Ca3Mg4Ag4 (Immm)
functional: DFT (r2SCAN)
interband ε2 (3 eV): 3.2
interband ε2 (5 eV): 2.8

Hf4ZnN3 (P6_3/mmc)
functional: DFT (r2SCAN)
width of hyperbolic range: 0.00 eV
mean interband ε2 from 800 to 2500 nm: 47

FeW3Ta4 (Pmmm)
functional: DFT (r2SCAN)
states at the Fermi level: 0.49 per eV per atom

Fe2Ca3Si4O14 (C2/c)
functional: r2SCAN+U
bulk over shear modulus: 2.41
longitudinal sound speed: 6.79 km/s
transverse sound speed: 3.51 km/s
mean sound speed: 3.93 km/s
Debye temperature: 514 K
minimum lattice thermal conductivity: 1.5 W/(m K)

BaSb2Se4 (Cmcm)
functional: r2SCAN+rVV10
mean Bader charge (Ba): 1.45 e
mean Bader charge (Sb): 1.06 e
mean Bader charge (Se): -0.89 e

GaPt2 (Pnma)
functional: DFT (r2SCAN)
interband ε2 (0.5 eV): 50
interband ε2 (0.75 eV): 43
interband ε2 (1 eV): 39
interband ε2 (1.25 eV): 33
interband ε2 (1.5 eV): 37
interband ε2 (2 eV): 23

ZnPt6Pd2 (P4_2/mnm)
functional: DFT (r2SCAN)
quadrupole coupling size (Zn): 1.40 MHz
highest NQR line (Zn): 0.393 MHz

SnBa2Ge2 (Cmmm)
functional: DFT (r2SCAN)
reflectance (450 nm): 40 %
reflectance (550 nm): 41 %
reflectance (633 nm): 39 %
reflectance (650 nm): 39 %